DFT results

Calculations on the (010) facet of orthorhombic ZrGe2SiO8 in Cmmm (9.6 Å thick film) with GGA-PBE (remark: doubtful: it includes the strain energy of another functional's geometry) yield a surface energy γ of 0.87 J m-2.
With GGA-PBEsol, we obtain for the (111) surface of LaIn3 in Pm-3m (11.1 Å film) (remark: doubtful: it includes the strain energy of another functional's geometry) a surface energy γ of 0.84 J m-2.
With PBEsol+U, we obtain for the (010) facet of orthorhombic ordered Cd0.5Zn0.5Se in Pmc21 (14.4 Å thick film) (remark: doubtful: it includes the strain energy of another functional's geometry) a surface energy γ of 0.35 J m-2.
With GGA-PBEsol, we obtain for the (010) facet of orthorhombic InSn in Cmme (9.3 Å thick film) (remark: doubtful: it includes the strain energy of another functional's geometry) a surface energy γ of 0.53 J m-2.
With CHGNet 0.3.0+D3(BJ) (machine-learned potential), we obtain for the (001) facet of pyrite-type CdS2 (15.7 Å thick film) a surface energy γ of 0.38 J m-2.
Calculations on the (100) surface of MnP-type NiSi in Pnma (10.2 Å film) with SevenNet-0 (machine-learned potential) yield a surface energy γ of 1.68 J m-2.
With DFT-LDA, we obtain for the (11-20) facet of trigonal BaCa2Sb2 in P-3m1 (5.1 Å thick film) a surface energy γ of 0.63 J m-2.
Calculations on the (010) facet of monoclinic MoGeSi in P21/m (5.1 Å thick film) with PET-OMAD-S (machine-learned potential) yield a surface energy γ of 2.23 J m-2.
With r2SCAN meta-GGA, we obtain for the (100) facet of orthorhombic Co2NiSi6 in Immm (3.8 Å thick film) (remark: doubtful: it includes the strain energy of another functional's geometry) a surface energy γ of 1.76 J m-2.
Calculations on the (010) facet of monoclinic TiIrSi2 in P21/m (6.0 Å thick film) with r2SCAN meta-GGA (remark: doubtful: it includes the strain energy of another functional's geometry) yield a surface energy γ of 1.46 J m-2.
With DFT-LDA, we obtain for the (010) facet of monoclinic TiMoAl6 in C2/m (5.7 Å thick film) (remark: doubtful: it includes the strain energy of another functional's geometry) a surface energy γ of 2.13 J m-2.
Calculations on the (110) facet of tetragonal Co3Ni in P4/mmm (6.9 Å thick film) with MEAM (force field) yield a surface energy γ of 2.01 J m-2.